Rb2Ag2SiS4 (C2/c) | r2SCAN+rVV10 | electron effective mass for density of states calculations: 0.37 m₀ | electron effective density of states (Nc) at 300 K: 5.7e+18 per cm³ | ΔE to next CB: 0.55 eV | effective mass (holes): 4.0 m₀ | effective hole mass for density of states calculations: 5.1 m₀ | effective density of states for holes at T = 300 K: 2.9e+20 per cm³